[PET-MAD-S 1.6 (machine-learned potential)] ZrSeTe, isolated sheet, +2% uniaxial strain in its plane, at right angles to a shortest lattice vector: elastic strain energy = 3.049 meV/atom, uniaxial stress (tension positive) = 1.100 N/m
[MACE-MPA-0 (machine-learned potential)] TaMoS4, isolated sheet, +4.5% biaxial strain in its plane: elastic strain energy = 50.61 meV/atom, average in-plane stress (tensile positive) = 5.403 N/m